(210)-oriented Nb5Sb4 surface in I4/m by r2SCAN (remark: perhaps lowered by a distortion) -> surface energy 0.95 J/m2
(110)-oriented LiAl31 surface in Pm-3m by r2SCAN -> surface energy 1.06 J/m2
(111)-oriented Mn5Ga surface in Cmmm by r2SCAN -> surface energy 1.66 J/m2
(11-1)-oriented Sr2ScIrO6 surface in C2/m by r2SCAN (remark: perhaps lowered by a distortion) -> surface energy 1.41 J/m2